Simulation summary

r2SCAN run on Ga4AlP2As3 (R3m, rhombohedral) finished: hole effective mass (harmonic mean over directions) = 0.204 m0
PBE run on In2AlGaO6 (R3) finished: conduction-band effective mass = 0.21 m0
PBE run on Ge2STe (Cm, monoclinic), (010) surface, 6.0 Å thick layer finished: ionization potential = 5.0 eV
r2SCAN run on Mg2Sc (P63/mmc), (10-10) surface, 8.3 Å film finished: average DOS within approximately ±0.2 eV of the Fermi level = 1.199 states/eV per atom
PBEsol run on B2 IrAl, (110) surface, 12.7 Å thick layer finished: mean distance to the closest neighbouring atom = 2.536 angstrom, geometric slab thickness excluding atomic radii = 10.83 angstrom, minimum interatomic distance = 2.480 angstrom
PBE run on TaNbO5 (C2/m, monoclinic), neutral niobium-on-tantalum antisite (Nb_Ta), 28-atom supercell, referenced to the pure elements finished: E_form = 0.6 eV
r2SCAN run on CsCl-type CsI (Pm-3m, cubic) finished: calculated energy gap = 4.4 eV; vs measured: band gap = 6.37 eV
vdW-DF2 run on 1T-HfS2 (P-3m1), sheet, 5 layers finished: E_vac − E_CBM = 5.4 eV
PBE run on Ti2PdAu (Pmm2) (remark: doubtful: it includes the strain energy of another functional's geometry) finished: enthalpy of formation = -0.4 eV per atom
LDA run on ZrNbC2 (R-3m, rhombohedral), neutral niobium vacancy (V_Nb), 28-atom simulation cell finished: average DOS within approximately ±0.4 eV of the Fermi level = 0.289 states/eV per atom
HSE06@PBE run on WS3 (P4/ncc, tetragonal), 2D form, number of layers: 1 finished: E_vac − E_CBM = 4.3 eV
HSE06@PBE run on W2Se3S (Cm), sheet, 2 layers (remark: doubtful) finished: ionization potential = 5.5 eV